Relaxed structures from a DFT study of interstitial O near the interface of amorphous Hf0.5Zr0.5O2 on amorphous SiO2

They can include metastable forms and reference structures, such as a clean host or a free molecule. Learned potentials proposed many of the starting structures, and made any amorphous part.

A periodic cell (Hf20O150Si35Zr20), relaxed in r2SCAN:
225
Lattice="11 0 0 0 11 0 0 0 24.4819" pbc="T T T"
O 7.02 3.656 0.071
Hf 7.983 7.355 0.129
Si 8.011 2.353 0.154
Zr 3.219 10.723 0.248
O 0.733 8.606 0.484
O 1.127 3.286 0.564
O 7.048 1.215 0.871
Hf 4.28 7.581 0.917
O 9.312 2.788 1.056
Zr 10.558 4.684 1.157
O 6.203 8.013 1.246
O 8.649 5.753 1.33
Hf 10.736 10.192 1.275
O 1.482 0.225 1.358
O 9.013 8.671 1.457
Zr 7.319 10.1 1.523
O 3.922 0.848 1.867
O 3.413 9.261 1.878
O 9.11 0.181 2.04
Zr 2.192 2.135 2.081
O 4.16 3.303 2.382
O 0.49 5.979 2.401
O 3.331 6.71 2.474
Hf 5.658 1.916 2.593
O 7.379 2.937 2.9
O 5.873 10.835 2.887
Hf 7.755 4.929 3.003
O 0.194 9.068 3.032
O 0.246 1.748 3.106
Hf 9.284 1.953 3.162
O 9.74 4.171 3.227
Hf 1.633 7.612 3.348
O 1.765 3.707 3.408
O 5.831 5.452 3.412
O 7.639 9.267 3.416
Zr 3.676 10.475 3.525
Zr 3.799 4.95 3.551
Zr 9.365 8.282 3.634
O 2.586 1.108 3.981
O 8.219 6.615 4.071
O 8.33 0.669 4.486
Zr 0.238 5.045 4.459
O 2.743 8.81 4.519
O 5.461 1.738 4.577
O 2.147 6.035 4.652
O 10.897 7.103 4.713
Zr 6.735 10.277 4.909
Hf 1.154 2.123 5.038
O 7.457 4.408 5.244
O 4.731 10.252 5.176
O 9.918 2.539 5.339
O 3.904 3.987 5.33
Zr 6.533 6.338 5.428
O 6.228 8.308 5.457
O 0.311 0.32 5.641
O 4.517 6.4 5.611
O 9.277 8.938 5.606
O 1.264 3.985 5.865
Hf 4.225 8.468 6.192
Zr 9.287 0.552 6.295
Hf 4.561 2.295 6.258
O 10.028 5.259 6.27
O 2.528 1.788 6.612
Zr 8.679 3.763 6.631
Hf 2.806 5.321 6.593
Zr 9.892 7.306 6.687
O 7.424 10.75 6.777
O 7.848 6.599 7.065
O 3.002 9.901 7.072
Zr 1.095 10.23 7.113
O 0.613 8.253 7.322
O 4.944 0.691 7.462
O 8.479 1.933 7.507
O 5.966 3.054 7.529
O 3.195 7.14 7.535
O 1.203 5.641 7.912
O 5.115 8.897 7.942
O 10.212 10.598 7.922
O 3.441 3.914 8.007
O 0.119 2.949 8.156
Zr 6.761 0.986 8.376
O 5.606 5.857 8.504
Zr 2.003 2.381 8.565
O 8.633 4.343 8.72
O 1.704 0.338 8.789
O 9.72 6.776 8.928
Hf 3.848 10.623 8.886
Hf 1.723 7.397 8.979
Zr 10.774 4.673 9.083
Hf 7.663 6.249 9.105
Hf 5.126 3.989 9.288
Hf 4.795 7.623 9.431
O 3.082 8.851 9.549
O 8.239 0.058 9.644
O 3.763 1.766 9.605
O 5.761 10.719 9.707
O 6.887 7.925 9.752
Zr 10.206 10.534 9.943
O 6.465 2.441 9.967
O 0.455 8.789 9.969
O 3.265 6.366 10.146
O 1.461 3.567 10.367
O 0.753 6.052 10.362
O 6.665 4.954 10.508
Hf 7.918 3.501 10.828
O 9.913 3.836 10.907
Zr 7.154 9.717 10.851
O 9.182 9.14 11.049
O 10.803 1.003 11.085
O 4.004 3.924 11.124
Zr 10.415 7.482 11.107
O 5.019 8.568 11.308
O 8.629 6.364 11.449
O 3.779 10.871 11.452
Hf 4.039 1.895 11.635
Hf 2.434 5.324 11.639
Hf 0.292 2.731 11.834
O 7.306 0.014 12.318
Si 4.153 9.536 12.278
O 0.944 7.072 12.488
O 2.254 1.908 12.551
O 7.902 2.593 12.555
Si 8.261 6.899 12.944
O 7.241 8.171 12.855
O 5.464 1.798 12.96
O 0.975 4.376 13.035
O 2.83 8.977 13.031
Si 7.018 1.358 13.148
O 3.451 6.065 13.186
O 9.714 7.531 13.402
O 5.209 9.802 13.52
Si 1.636 1.451 14.021
O 0.246 2.286 13.96
O 7.738 5.814 13.997
Si 0.258 7.177 13.951
Si 6.253 8.709 14.085
O 1.339 10.883 14.051
Si 2.033 9.458 14.354
O 9.537 4.059 14.525
Si 0.178 4.238 14.547
Si 4.346 6.169 14.506
O 5.455 7.374 14.505
O 7.429 1.05 14.69
O 5.007 4.689 14.703
O 0.842 8.447 14.736
O 0.281 5.886 14.856
O 2.735 1.865 15.097
Si 8.321 4.869 15.206
O 7.247 9.412 15.163
O 3.045 9.57 15.594
Si 7.747 10.875 15.737
O 7.159 3.919 15.829
O 3.568 6.459 15.922
O 0.682 3.782 16.031
Si 5.547 3.922 16.028
O 4.969 2.42 16.236
O 9.307 10.925 16.221
O 8.821 5.834 16.414
Si 3.462 1.933 16.545
O 0.437 1.315 16.994
O 6.941 0.149 17.104
Si 3.392 9.94 17.116
O 3.339 0.53 17.302
Si 0.973 2.847 17.3
O 4.938 4.699 17.327
Si 4.278 6.185 17.362
O 4.911 9.579 17.449
Si 10.073 0.573 17.504
O 2.581 2.912 17.484
O 5.577 7.105 17.621
Si 8.981 5.753 18.021
O 2.463 9.108 18.134
Si 6.193 10.215 18.164
O 9.206 1.708 18.292
O 8.854 4.229 18.503
O 3.21 6.537 18.521
O 10.336 6.476 18.518
O 10.372 10.455 18.64
O 0.27 3.292 18.692
O 7.056 8.943 18.673
O 7.817 6.482 18.818
Si 6.548 7.418 18.864
Si 9.716 3.024 19.097
Si 2.64 7.904 19.208
O 5.899 0.124 19.463
Si 10.69 7.176 19.935
O 1.228 7.596 19.851
Si 9.853 10.131 20.149
O 5.864 7.111 20.293
O 9.846 8.523 20.278
O 3.63 8.402 20.406
O 8.373 10.712 20.423
Si 6.935 0.4 20.671
O 9.529 2.889 20.706
O 7.101 1.989 20.851
O 10.441 6.123 21.154
O 10.834 10.851 21.236
Si 4.671 7.524 21.296
Si 8.229 2.802 21.676
O 3.859 6.239 21.851
O 6.274 10.823 22.015
O 7.655 4.262 22.057
O 5.356 8.399 22.49
O 0.971 7.501 22.633
Si 0.338 0.278 22.709
O 0.887 1.825 22.719
Si 10.605 6.565 22.714
O 5.113 4.178 22.846
O 2.508 4.073 22.889
Si 3.789 5.102 23.024
O 1.65 10.243 23.043
O 8.499 2.037 23.101
Si 6.077 9.707 23.133
O 9.351 7.421 23.215
Si 6.616 4.593 23.267
Si 1.86 2.779 23.632
Si 1.548 8.627 23.597
O 6.72 6.127 23.68
O 10.774 5.356 23.787
O 7.457 9.354 23.921
O 10.345 10.932 23.911
O 3.127 8.566 23.957
O 2.974 1.776 24.258
O 5.167 10.313 24.335
O 3.84 5.882 24.433

A periodic cell (Hf40O301Si70Zr40, charge +2), relaxed in HSE06:
451
Lattice="11 11 0 -11 11 0 0 0 24.4819" pbc="T T T"
Hf -2.966 7.369 0.102
O -3.929 14.666 0.131
O 7.034 14.68 0.113
Zr -7.718 10.759 0.233
Si -2.949 13.368 0.207
Si 8.012 13.371 0.188
Hf -2.987 18.357 0.186
Zr 3.282 10.725 0.277
O 0.78 8.611 0.482
O 0.75 19.686 0.46
O 1.187 3.304 0.581
O 1.169 14.282 0.581
Hf -6.668 7.595 0.895
O -3.908 12.241 0.943
O 7.067 12.232 0.928
Hf 4.326 7.577 0.957
O -1.674 2.811 1.073
O -1.644 13.795 1.1
Zr -0.384 4.697 1.161
O -4.748 8.038 1.224
Zr -0.393 15.683 1.157
O -2.279 5.788 1.348
O 6.239 8.029 1.281
Hf -0.196 10.197 1.274
O -9.414 11.258 1.337
Hf -0.193 21.288 1.269
O -1.945 8.681 1.428
O 1.565 11.201 1.375
Zr -3.657 10.091 1.496
Zr 7.322 10.109 1.538
O -2.29 16.815 1.466
O -1.966 19.721 1.463
O -7.557 9.274 1.87
O 3.457 9.255 1.918
O 3.97 11.85 1.901
O -7.005 11.889 1.866
O -1.851 11.154 2.014
O 9.122 11.172 2.037
Zr -8.744 13.145 2.077
Zr 2.24 13.115 2.081
O 0.643 16.923 2.329
O 0.574 5.945 2.417
O 3.405 6.698 2.54
O 4.21 14.31 2.452
O -6.762 14.362 2.499
O 3.428 17.703 2.469
Hf -5.28 12.946 2.632
Hf 5.682 12.915 2.677
O -5.099 10.822 2.89
O 5.872 10.816 2.939
O 7.403 13.954 2.926
O 0.267 1.67 3.038
Hf -3.187 4.935 2.991
O 0.229 9.03 3.015
O -3.565 13.992 2.979
O 0.263 20.112 2.963
Hf -1.691 1.949 3.118
O 0.299 12.691 3.063
Hf -1.666 12.926 3.113
O -1.214 4.178 3.228
O -1.156 15.166 3.244
Hf -3.108 15.975 3.189
O -3.359 9.197 3.346
Hf 1.693 18.638 3.261
O -5.112 5.468 3.449
Hf 1.667 7.595 3.387
O 7.63 9.253 3.425
O 1.802 14.65 3.433
O 1.739 3.629 3.462
Zr -1.611 8.244 3.542
Zr -7.277 10.476 3.491
Zr 3.708 10.461 3.542
Zr -1.595 19.344 3.515
Zr 3.884 15.965 3.603
O -5.053 16.502 3.604
Zr 3.947 5.019 3.668
O -8.38 12.085 3.942
O 2.621 12.075 3.986
O -2.728 6.601 4.099
O -2.651 17.701 4.249
O -2.702 11.61 4.402
O 8.291 11.677 4.448
Zr 0.412 16.041 4.365
Zr 0.321 5.016 4.456
O -8.214 8.785 4.479
O -0.012 18.143 4.505
O 2.753 8.805 4.569
O -5.531 12.706 4.606
O 2.189 5.989 4.702
O -0.077 7.094 4.675
O 5.465 12.703 4.657
O 2.239 17.033 4.654
Zr -4.27 10.184 4.823
Zr 6.715 10.246 4.917
Hf 1.173 2.088 4.977
Hf 1.192 13.069 5.026
O -3.506 4.402 5.232
O -6.256 10.195 5.152
O 4.715 10.236 5.235
O -0.956 13.393 5.239
O -0.988 2.492 5.254
Zr -4.429 6.304 5.426
O -4.79 8.252 5.405
O 3.942 14.923 5.359
O -7.009 14.977 5.424
O -3.355 15.469 5.376
O 6.215 8.306 5.537
O -1.72 8.955 5.492
O -1.524 20.11 5.455
O 4.496 6.422 5.631
Zr -4.431 17.352 5.593
O 0.352 11.236 5.671
O -10.638 11.276 5.654
O 4.564 17.315 5.66
O 1.302 3.923 5.915
O 1.325 14.936 5.866
Hf -6.796 8.385 6.132
Zr -1.698 11.43 6.129
O -0.791 16.312 6.06
O -0.892 5.271 6.22
Hf 4.181 8.463 6.235
Zr 9.323 11.456 6.157
Hf -6.476 13.207 6.253
Hf 4.536 13.235 6.34
Zr -1.041 18.321 6.367
Zr -2.215 3.722 6.493
O -8.457 12.669 6.548
Zr -1.155 7.318 6.583
Zr -1.98 14.691 6.552
Hf 2.822 16.215 6.647
Hf 2.834 5.275 6.661
O -3.596 10.616 6.725
O 2.504 12.684 6.673
O 7.473 10.675 6.779
O -8.049 9.775 7.038
O -3.116 6.588 7.055
Zr -9.968 10.073 7.084
O -2.857 17.822 7.072
Zr 1.026 10.201 7.204
O -2.616 12.866 7.176
O 2.96 9.908 7.282
O 8.487 12.895 7.279
O 0.573 19.096 7.312
O 0.515 8.213 7.352
O -6.076 11.58 7.439
O 3.038 7.186 7.492
O 5.025 11.625 7.56
O 6.052 13.933 7.571
O 3.195 18.064 7.558
O -5.069 13.787 7.747
O -4.85 16.795 7.69
O -1.037 10.468 7.845
O -5.92 8.829 7.912
O 10.172 10.601 7.905
O 3.385 3.683 7.989
O 1.262 5.577 8.033
O 5.09 8.731 8.045
O 3.513 14.751 7.987
O 0.091 13.992 8.134
O 1.277 16.518 8.098
Zr -4.17 11.836 8.187
Zr 6.89 11.985 8.32
O 4.944 5.63 8.428
Zr 2.033 2.178 8.47
O 0.255 2.924 8.462
O -2.194 4.296 8.501
O -5.346 5.771 8.523
O -2.147 15.305 8.47
Zr 1.913 13.295 8.575
O -9.296 11.168 8.696
Hf -7.134 10.469 8.795
O 1.143 11.389 8.817
O -1.316 6.777 8.982
Hf 1.676 7.421 8.985
Hf 4.081 10.484 8.988
Hf -3.187 17.075 8.977
Hf 1.719 18.342 9.037
Zr -0.269 4.729 9.075
Hf -3.318 6.099 9.113
Hf -5.975 14.622 9.303
Hf 5.241 14.89 9.26
Zr -0.181 15.635 9.276
O -1.239 17.548 9.288
Hf -6.216 7.497 9.376
Hf 4.73 7.494 9.558
O -7.897 8.762 9.576
O 6.132 10.455 9.645
O -5.058 10.565 9.624
O 3.523 12.45 9.592
O -7.337 12.629 9.637
O 3.103 8.792 9.664
O -2.667 12.122 9.721
O -4.182 7.749 9.788
Zr -0.812 10.748 9.831
O 8.562 12.056 9.758
O 6.796 7.525 9.915
Zr 10.275 10.692 9.886
O 0.422 19.864 9.865
O 0.39 8.876 9.954
O -4.204 15.545 10.011
O 6.139 13.183 10.089
O 3.319 17.252 10.133
O -4.004 4.53 10.258
O 3.157 6.355 10.29
O 0.62 6.104 10.41
O 1.405 14.556 10.393
Hf -2.822 2.877 10.608
O -5.128 13.32 10.599
O 0.861 17.156 10.634
O -2.017 9.288 10.718
Hf -3.071 13.886 10.671
O 2.001 3.669 10.76
O 9.051 9.279 10.756
O -0.902 3.694 10.869
O -1.211 14.717 10.943
O 0.172 1.005 10.999
Zr -0.737 7.605 10.972
Zr -4.057 9.481 10.986
O 4.065 14.822 10.998
Zr 7.055 9.368 11.061
Zr -0.648 18.59 11.066
O 3.402 3.771 11.172
O -0.164 11.963 11.164
O -6.013 8.443 11.345
O -2.419 6.404 11.437
O 5.052 8.457 11.425
O 3.99 10.774 11.415
Hf 4.237 12.826 11.531
O -7.189 10.707 11.578
Hf 2.53 16.122 11.571
Hf -6.832 12.651 11.713
Hf 2.171 5.618 11.878
Hf 0.243 13.698 11.945
Hf 0.433 2.625 12.046
O -2.172 17.635 12.01
O -3.808 10.935 12.242
Si 4.18 9.478 12.346
O 7.277 10.865 12.285
Si -6.868 9.351 12.394
O 0.831 7.136 12.512
O 2.419 13.016 12.468
O 8.086 13.358 12.465
O -3.116 13.431 12.554
O -8.639 12.886 12.666
O 0.335 18.8 12.738
Si -2.764 6.862 12.942
O -3.824 8.1 12.869
O 2.837 8.878 13.001
O 5.574 12.757 12.959
O 7.164 8.207 13.121
Si 7.095 12.235 13.122
O 0.952 15.4 13.068
O -8.102 8.733 13.233
Si -4.002 12.228 13.192
O -5.57 12.647 13.2
O 3.43 16.918 13.157
O 0.872 4.404 13.255
O 3.418 6.091 13.319
O -1.382 7.684 13.33
Si -2.701 18.053 13.455
O -5.774 9.671 13.58
O 5.144 9.802 13.631
O 0.302 13.016 13.834
O 0.23 1.922 13.894
Si 0.121 7.403 13.945
Si 1.825 12.542 13.939
O -3.204 5.798 14.038
O 1.861 10.966 14.079
Si -9.27 12.371 14.108
Si -4.772 8.563 14.169
O -9.28 10.797 14.175
Si 6.151 8.747 14.322
O -3.358 16.851 14.294
Si 0.001 18.555 14.289
Si 2.141 9.442 14.36
O -1.416 15.147 14.38
O -1.605 18.782 14.405
O -5.556 7.206 14.482
Si 0.18 15.533 14.542
Si 4.289 17.038 14.506
O 0.725 8.709 14.617
Si -8.787 9.34 14.587
O -1.443 4.09 14.701
Si 0.12 4.55 14.732
Si 4.303 6.158 14.655
O 5.34 7.419 14.725
O -3.458 11.85 14.657
O 7.506 11.978 14.664
O 4.934 15.567 14.758
O -5.965 15.714 14.791
O 0.348 17.102 14.839
O 0.144 6.17 14.943
O 2.776 13.187 15.042
O 0.92 19.566 15.133
O -3.756 9.239 15.23
O -8.316 13.008 15.207
Si -2.728 4.87 15.309
Si -2.641 15.759 15.262
O 7.128 9.466 15.386
O 3.08 9.253 15.637
O -7.72 9.433 15.79
Si -3.332 10.736 15.792
Si 7.784 10.913 15.829
O -3.896 3.909 15.881
O -3.815 14.808 15.869
O 0.669 14.845 15.916
O 3.532 17.415 15.903
O 3.422 6.316 16.016
O 0.737 3.924 16.069
Si 5.49 14.888 16.126
Si -5.417 14.954 16.12
O 9.355 10.958 16.263
O -1.85 10.823 16.439
O 4.896 13.409 16.441
O -6.061 13.493 16.374
O -2.259 5.852 16.505
Si 3.336 12.973 16.543
O -1.913 16.444 16.522
Si -7.565 12.995 16.636
O 0.224 12.429 16.941
O 0.423 1.438 17.015
O -4.374 11.076 16.965
O 3.014 11.48 17.035
Si 3.372 9.919 17.077
O 7.061 11.306 17.211
Si 0.827 13.929 17.229
Si 0.968 2.953 17.348
Si -7.662 9.96 17.313
O -7.702 11.556 17.314
Si 4.292 17.261 17.338
O 4.932 9.917 17.359
O -5.933 15.829 17.403
O 4.929 15.764 17.378
Si 4.138 6.165 17.466
O -5.384 7.18 17.506
Si 10.091 11.65 17.541
O 2.422 13.886 17.519
O 2.566 2.973 17.589
Si -1.038 11.637 17.586
O 5.159 7.376 17.767
O -6.269 9.586 17.99
Si -2.077 5.806 18.114
Si -2.158 16.701 18.087
O 2.581 9.058 18.171
O -8.732 9.194 18.243
Si 6.205 10.372 18.189
O -1.776 1.785 18.322
Si -4.86 10.279 18.261
O -3.5 17.512 18.265
O -1.923 12.776 18.355
O 3.259 17.686 18.494
O -2.2 4.292 18.617
O 3.022 6.388 18.615
O -0.709 6.532 18.563
O 0.074 14.459 18.565
O 0.238 3.419 18.71
O -3.912 9.029 18.65
O 6.965 9.02 18.655
O 10.4 10.541 18.678
O -0.601 10.587 18.734
O -0.933 17.558 18.65
Si -4.488 7.519 18.809
Si 6.403 7.515 18.781
O -3.241 6.555 18.88
O -2.374 15.313 18.872
Si -1.293 3.092 19.148
Si -1.39 14.084 19.168
Si 2.557 18.946 19.249
Si 2.646 7.855 19.252
O 5.9 11.212 19.524
O -4.952 11.303 19.482
O 1.172 18.442 19.81
O 1.201 7.718 19.88
Si -0.314 7.237 19.966
Si -0.385 18.207 20.007
O -5.257 7.262 20.195
Si -1.103 10.181 20.221
Si 9.881 10.214 20.181
O 5.989 7.123 20.297
O -1.17 8.573 20.306
O 3.69 8.317 20.411
O 8.388 10.768 20.433
O -1.104 19.615 20.362
O -7.536 8.432 20.517
O -2.56 10.777 20.556
Si 6.957 11.452 20.717
O -1.444 2.914 20.756
Si -3.992 11.478 20.752
O -1.389 13.853 20.782
O 7.12 13.036 20.908
O -3.85 13.056 20.983
O -0.511 6.163 21.174
O -0.62 17.17 21.233
Si 4.775 7.503 21.299
Si -6.39 7.576 21.286
O -0.068 10.836 21.284
O 10.863 10.947 21.251
Si -2.741 2.832 21.724
Si -2.678 13.831 21.767
O 3.897 17.232 21.83
O 3.992 6.214 21.872
O -4.736 10.836 22.02
O -3.294 4.294 22.111
O 6.321 10.847 22.058
O -3.225 15.296 22.157
O -5.647 8.413 22.482
O 5.421 8.413 22.487
O 0.997 18.534 22.649
O 0.975 1.883 22.714
Si -0.32 6.584 22.732
O 1.054 7.502 22.654
Si -10.595 11.349 22.709
Si 0.436 11.287 22.736
O 0.981 12.829 22.731
Si -0.374 17.612 22.77
O 2.588 4.104 22.915
O 2.562 15.077 22.912
O -5.805 15.163 22.896
O 5.154 15.191 22.858
O -9.298 10.293 23.029
Si 3.832 16.116 23.014
Si 3.883 5.104 23.054
Si -4.901 9.706 23.123
O 1.743 10.251 23.078
O 8.504 13.056 23.145
O -1.576 7.438 23.225
Si 6.125 9.713 23.153
O -2.43 13.043 23.18
Si -4.355 4.609 23.299
Si -4.314 15.597 23.325
O -1.605 18.47 23.303
Si 1.933 2.816 23.646
Si 1.62 8.633 23.615
Si 1.578 19.682 23.585
O -4.251 6.139 23.712
Si 1.925 13.786 23.657
O -4.234 17.128 23.741
O -0.166 5.378 23.812
O -0.205 16.387 23.824
O -3.511 9.356 23.895
O -0.562 10.959 23.932
O 10.422 11.034 23.921
O -7.849 8.614 23.967
O 3.19 8.573 24.004
O 7.489 9.36 23.963
O -7.959 12.812 24.28
O 3.023 12.786 24.317
O -5.773 10.311 24.358
O 5.222 10.31 24.368
O 3.881 16.918 24.408
O 3.912 5.89 24.46
